First-principles data

With DFT (PBEsol), we obtain for La4S3OTe2 (C222) (remark: doubtful: the cell and its end members may not have kept one structure) an E_mix (ref. La2O2Te and La2S2Te, both I4/mmm) of 84.39 meV per atom.